compound; symmetry; system; theory; vacuum work function [eV]; measured
monoclinic Cs2NH2(201) slab; C2; -; r2SCAN+rVV10; 1.89; -
tetragonal KLa3Te4(100) slab; I4/mmm; -; r2SCAN+rVV10; 2.67; -
Sr4ON2; P2/m; (10-1) surface; r2SCAN; 1.99; -
rhombohedral Ti3Ag2N2(0001) slab; R-3m; -; r2SCAN; 3.94; -
HfTcSi2; Pbam; (021) surface; r2SCAN; 4.58; -
EuAl3; P63/mmc; (10-12) surface; r2SCAN; 3.18; -
monoclinic La2TbAu2As4(201) slab; C2/m; -; LDA; 4.24; -
tetragonal BaSnAs2(112) slab; I4/mcm; -; r2SCAN; 3.61; -
NbO-type MoN(111) slab; -; -; r2SCAN; 5.13; MoN (phase not stated): work function = 5.33 eV (capacitor top electrode material)
rhombohedral Zr3W2N6(0001) slab; R-3m; -; r2SCAN; 6.86; -
hexagonal Mo5N6(11-24) slab; P63/mcm; -; r2SCAN; 4.21; -
RhAl; Pnma; (001) surface; r2SCAN; 4.13; -
rhombohedral Ti2Mo2Tc2Al(11-23) slab; R-3m; -; r2SCAN; 4.19; -
trigonal CoTe3(10-10) slab; P-31m; spin-paired calculation; r2SCAN+rVV10; 4.97; -
MgNbOsIr; F-43m; (110) surface; r2SCAN; 4.43; -
monoclinic HfTaSe4(001) slab; P2/m; -; r2SCAN+rVV10; 5.27; -